Within HSE06, HfZr2C3 (#164) is found to have a density of states within about 0.2 eV of the Fermi level of 0.102 states/eV per atom. Vac_Ta× (5-fold site) in Ta2VC2Si (#107) (supercell of 30 atoms) was studied in r2SCAN, where its density of states within about 0.4 eV of the Fermi level equals 0.314 states/eV per atom. Within PBEsol, a (10-11) slab of AlB2-type ZrB2 (#191) (10.8 Å thick film) is found to have a density of states within about 0.2 eV of the Fermi level of 0.275 states/eV per atom. Within r2SCAN+D3(BJ), Cd_Ag in PtAg2Cu3 (#47) (1 in every 12 substituted) is found to have a substitution energy of -0.54 eV. Within r2SCAN, Ni_Pt (4-fold site) in Y2Pt3AuAl4 (#115) (1 in every 12 substituted) is found to have a substitution energy of 1.40 eV. P_Te (site 4 of 4) in Ta2NbMoTe8 (#44) (x_P = 6.25%) was studied in r2SCAN+rVV10, where its lattice constant a equals 3.659 Å, its lattice constant b equals 27.15 Å, its lattice constant c equals 6.316 Å, its mean distance from the doped site to its 3 nearest neighbours equals 2.423 Å and its change in volume per atom equals -1.460 %. Ca_Ru× in CaRu2O6 (#162) (supercell of 27 atoms) was studied in PBEsol, where its calculated gap between filled and empty levels equals 0.000 eV. Li_i× in Ge5Si2C (#8) (supercell of 32 atoms) was studied in GAM, where its density of states within about 0.4 eV of the Fermi level equals 0.098 states/eV per atom. Within HSE06, a (010) slab of PtCu2Al (#12) (6.9 Å thick film) (remark: doubtful) is found to have a density of states within about 0.2 eV of the Fermi level of 0.278 states/eV per atom. Within LDA, Zr_Al (site 1 of 2) in D022 TiAl3 (1 in every 27 substituted) is found to have a density of states within about 0.4 eV of the Fermi level of 0.494 states/eV per atom. Zr2Ti4TaMoGe4 (#107) was studied in optB88-vdW (remark: doubtful: it includes the strain energy of another functional's geometry), where its formation energy equals -0.50 eV per atom. A Re atom occupying a Sn lattice site in Sn6SiO8 (#119) (1 in 12) was studied in r2SCAN, where its lattice constant c equals 10.35 Å and its change in volume per atom equals -2.906 %.